SrCuIrO6 (strontium copper iridium oxide) [No. 5] by r2SCAN meta-GGA => elastic constant C44 27.7 GPa, elastic constant C55 38.0 GPa, elastic constant C66 34.0 GPa, elastic constant C15 13.0 GPa, elastic constant C25 -20.7 GPa, elastic constant C35 2.2 GPa
Ga2TeSe2 [No. 9] by r2SCAN+rVV10 => elastic constant C44 21.2 GPa, elastic constant C55 16.5 GPa, elastic constant C66 25.4 GPa, elastic constant C15 -2.4 GPa, elastic constant C25 0.6 GPa, elastic constant C35 -3.5 GPa
C10H6N2O4 [No. 2] by r2SCAN+rVV10 => elastic constant C24 -0.9 GPa, elastic constant C25 0.1 GPa, elastic constant C26 14.6 GPa, elastic constant C34 0.3 GPa, elastic constant C35 7.0 GPa, elastic constant C36 1.7 GPa
intermetallic ScCoCuIn [No. 216] by r2SCAN meta-GGA => elastic constant C11 156 GPa, elastic constant C12 83.8 GPa, elastic constant C44 84.7 GPa
RhYBN [No. 129] by r2SCAN meta-GGA => elastic constant C11 272 GPa, elastic constant C12 143 GPa, elastic constant C13 164 GPa, elastic constant C33 353 GPa, elastic constant C44 98.7 GPa, elastic constant C66 128 GPa
Sc2CoNiGa10 [P4/mmm] by r2SCAN meta-GGA => elastic constant C11 203 GPa, elastic constant C12 33.6 GPa, elastic constant C13 63.8 GPa, elastic constant C33 196 GPa, elastic constant C44 51.0 GPa, elastic constant C66 47.1 GPa
Sc2B3C [Pmm2] by r2SCAN meta-GGA => elastic constant C44 212 GPa, elastic constant C55 253 GPa, elastic constant C66 213 GPa
Mg3ZrTi2N6 (magnesium zirconium titanium nitride) [No. 12] by r2SCAN meta-GGA => elastic constant C46 -23.8 GPa
Na2LiRhH6 (sodium lithium rhodium hydride) [No. 164] by r2SCAN meta-GGA => elastic constant C11 54.0 GPa, elastic constant C12 10.4 GPa, elastic constant C13 -2.2 GPa, elastic constant C33 68.4 GPa, elastic constant C44 5.7 GPa, elastic constant C14 0.0 GPa
intermetallic La3In4Al2 [No. 12] by r2SCAN meta-GGA => elastic constant C46 1.9 GPa
Rh7Bi4S4 [C2/m] by r2SCAN meta-GGA => elastic constant C11 172 GPa, elastic constant C12 86.6 GPa, elastic constant C13 108 GPa, elastic constant C22 198 GPa, elastic constant C23 93.3 GPa, elastic constant C33 171 GPa
Rb2PdF6 (rubidium palladium fluoride) [No. 225] by r2SCAN meta-GGA => elastic constant C11 32.1 GPa, elastic constant C12 13.9 GPa, elastic constant C44 9.9 GPa
Rh6B2P [No. 12] by r2SCAN meta-GGA => elastic constant C46 -62.6 GPa
intermetallic Ca2PdPt2 [No. 71] by r2SCAN meta-GGA => elastic constant C44 24.5 GPa, elastic constant C55 17.9 GPa, elastic constant C66 44.4 GPa
Sc6P2OS3 [No. 12] by r2SCAN meta-GGA => elastic constant C44 99.8 GPa, elastic constant C55 65.6 GPa, elastic constant C66 61.2 GPa, elastic constant C15 12.5 GPa, elastic constant C25 -8.4 GPa, elastic constant C35 -8.3 GPa
CdZn3O4 (cadmium zinc oxide) [No. 156] by r2SCAN meta-GGA => elastic constant C11 175 GPa, elastic constant C12 108 GPa, elastic constant C13 106 GPa, elastic constant C33 220 GPa, elastic constant C44 23.0 GPa, elastic constant C14 -1.4 GPa
intermetallic Hf4RhIr3 [No. 139] by r2SCAN meta-GGA => elastic constant C11 259 GPa, elastic constant C12 136 GPa, elastic constant C13 169 GPa, elastic constant C33 239 GPa, elastic constant C44 54.9 GPa, elastic constant C66 13.6 GPa
Mg2HfVO6 (magnesium hafnium vanadium oxide) [No. 1] by r2SCAN+U => elastic constant C24 -3.6 GPa, elastic constant C25 10.1 GPa, elastic constant C26 -4.5 GPa, elastic constant C34 0.2 GPa, elastic constant C35 -5.7 GPa, elastic constant C36 -0.3 GPa
intermetallic Sr3Ni4Ga2 [No. 12] by r2SCAN meta-GGA => elastic constant C46 9.0 GPa
MnNb3P6O24 [No. 1] by r2SCAN+U => elastic constant C44 17.8 GPa, elastic constant C55 48.3 GPa, elastic constant C66 42.1 GPa, elastic constant C14 -5.9 GPa, elastic constant C15 -4.1 GPa, elastic constant C16 -8.0 GPa
intermetallic Ti2Rh [No. 63] by r2SCAN meta-GGA => elastic constant C11 206 GPa, elastic constant C12 125 GPa, elastic constant C13 143 GPa, elastic constant C22 268 GPa, elastic constant C23 123 GPa, elastic constant C33 269 GPa
Rh7Ge (rhodium germanide) [No. 225] by r2SCAN meta-GGA => elastic constant C11 385 GPa, elastic constant C12 202 GPa, elastic constant C44 167 GPa
MnNdSbO [No. 129] by r2SCAN meta-GGA => elastic constant C11 137 GPa, elastic constant C12 41.9 GPa, elastic constant C13 44.3 GPa, elastic constant C33 87.4 GPa, elastic constant C44 32.2 GPa, elastic constant C66 46.5 GPa
C15H14BrNO4 [No. 1] by r2SCAN+rVV10 => elastic constant C44 9.8 GPa, elastic constant C55 7.9 GPa, elastic constant C66 9.3 GPa, elastic constant C14 1.6 GPa, elastic constant C15 -3.1 GPa, elastic constant C16 0.6 GPa
intermetallic RhZn3 [No. 139] by r2SCAN meta-GGA => elastic constant C11 188 GPa, elastic constant C12 138 GPa, elastic constant C13 126 GPa, elastic constant C33 201 GPa, elastic constant C44 88.8 GPa, elastic constant C66 91.9 GPa
TaV2N (tantalum vanadium nitride) [No. 12] by r2SCAN meta-GGA => elastic constant C11 427 GPa, elastic constant C12 167 GPa, elastic constant C13 163 GPa, elastic constant C22 475 GPa, elastic constant C23 122 GPa, elastic constant C33 456 GPa
(C8H14N2)Cl2 [No. 2] by r2SCAN+rVV10 => elastic constant C24 1.1 GPa, elastic constant C25 -0.5 GPa, elastic constant C26 -3.0 GPa, elastic constant C34 5.6 GPa, elastic constant C35 -9.6 GPa, elastic constant C36 -0.7 GPa
intermetallic YbBi2 [No. 63] by r2SCAN+rVV10 => elastic constant C11 71.9 GPa, elastic constant C12 28.4 GPa, elastic constant C13 50.4 GPa, elastic constant C22 71.6 GPa, elastic constant C23 34.1 GPa, elastic constant C33 76.6 GPa
C16H20N10O8Zn [No. 2] by r2SCAN+rVV10 => elastic constant C44 7.9 GPa, elastic constant C55 2.4 GPa, elastic constant C66 4.5 GPa, elastic constant C14 0.1 GPa, elastic constant C15 0.6 GPa, elastic constant C16 -1.5 GPa
Fe2V4O13 (iron vanadium oxide) [No. 14] by r2SCAN+U => elastic constant C44 21.0 GPa, elastic constant C55 25.3 GPa, elastic constant C66 41.7 GPa, elastic constant C15 12.0 GPa, elastic constant C25 6.6 GPa, elastic constant C35 14.6 GPa
Sn3Se3S [No. 11] by r2SCAN+rVV10 => elastic constant C46 -4.9 GPa
intermetallic Y2Mg6Zr [No. 191] by r2SCAN meta-GGA => elastic constant C11 103 GPa, elastic constant C12 21.7 GPa, elastic constant C13 22.3 GPa, elastic constant C33 74.6 GPa, elastic constant C44 20.2 GPa